Computed values

GaAlAs2 [P3m1]; PET-OMat-S (machine-learned potential); volume: 23.7 Å³ per atom